We ran DFT-r2SCAN on orthorhombic Ca₂In (Pnma, orthorhombic) and found that its enthalpy of formation is -0.5 eV/atom.
We ran DFT-r2SCAN on orthorhombic Hf₃NiO (Cmcm, orthorhombic) and found that its enthalpy of formation is -1.4 eV/atom.
We ran r²SCAN+rVV10 on trigonal Hg₂W₃MoSe₆S₂ (P3̄m1, trigonal) and found that its enthalpy of formation is -0.6 eV/atom.
In experiments on (SF3)(BF4) (phase not stated), the formation enthalpy is -2025 kJ/mol, or -2.332 eV/atom (298 K). When (SF3)(BF4) (P23) (no spin) is calculated with r²SCAN+rVV10, the enthalpy of formation is -2.4 eV/atom.
We ran DFT-r2SCAN on orthorhombic AgSe (Pbca, orthorhombic) and found that its enthalpy of formation is -0.1 eV/atom.
When cubic Ca₃AlO (Pm3̄m, cubic) is calculated with DFT-PBEsol, the enthalpy of formation is -1.3 eV/atom.
When tetragonal TiNb₂C₃ (I4₁/amd, tetragonal) is calculated with DFT-r2SCAN, the enthalpy of formation is -0.8 eV/atom.
We ran DFT-PBEsol on hexagonal SnTa₂MoS₆ (P6₃22, hexagonal) and found that its enthalpy of formation is -1.0 eV/atom.
When trigonal BiSbPo (P3m1, trigonal) is calculated with r²SCAN+rVV10, the enthalpy of formation is 0.0 eV/atom.
When Li2HfPt2Au (P4/mmm) is calculated with DFT-r2SCAN, the enthalpy of formation is -0.9 eV/atom.
When monoclinic vanadium dioxyfluoride (Cc, monoclinic) is calculated with DFT-r2SCAN, the enthalpy of formation is -2.6 eV/atom.
When tetragonal Zr₃SiO₈ (I4̄2m, tetragonal) is calculated with DFT-r2SCAN, the enthalpy of formation is -3.5 eV/atom.
We ran DFT-r2SCAN on orthorhombic DyAlWO₆ (Pna2₁, orthorhombic) and found that its enthalpy of formation is -3.1 eV/atom.
We ran DFT-r2SCAN on orthorhombic In₃AsTe₃ (Pmm2, orthorhombic) and found that its enthalpy of formation is -0.4 eV/atom.
We ran HSE06+D3 on tetragonal LiAgAl₂Se₄ (I4̄, tetragonal) and found that its enthalpy of formation is -1.0 eV/atom.
In experiments on ThC2 (α, monoclinic, C2/c), the formation enthalpy is -117 kJ/mol, or -0.404 eV/atom. We ran DFT-r2SCAN on tetragonal thorium dicarbide (I4/mmm, tetragonal) and found that its enthalpy of formation is -0.4 eV/atom.
We ran r²SCANh on monoclinic Pb₄Sn₂TaSbO₁₃ (C2, monoclinic) and found that its enthalpy of formation is -1.9 eV/atom.
When trigonal KLi₂YP₂ (P3̄m1, trigonal) is calculated with r²SCAN+rVV10, the enthalpy of formation is -1.1 eV/atom.
We ran r²SCAN+U on rhombohedral CuBe₂CoO₄ (R3m, rhombohedral) and found that its enthalpy of formation is -2.0 eV/atom.
When Y2S3 (P21/m) is measured, the formation enthalpy is -1180 kJ/mol (298 K). We ran DFT-r2SCAN on orthorhombic yttrium sesquisulfide (Immm, orthorhombic) and found that its enthalpy of formation is -2.4 eV/atom.
When rhombohedral Pt₁₆Sn₁₅S₁₇ (R3, rhombohedral) is calculated with DFT-r2SCAN, the enthalpy of formation is -0.6 eV/atom.
We ran r²SCAN+D4 on trigonal TmY₂O₃BrCl₂ (P3̄m1, trigonal) and found that its enthalpy of formation is -3.4 eV/atom.
When hexagonal Y₂InB₂ (P6̄m2, hexagonal) is calculated with DFT-r2SCAN, the enthalpy of formation is -0.5 eV/atom.
As measured, GeSe (Pnma) has a formation enthalpy of -50.3 kJ/mol, or -0.26066 eV/atom (298.15 K). We ran optB86b-vdW on monoclinic germanium monoselenide (C2/m, monoclinic) and found that its enthalpy of formation is -0.2 eV/atom.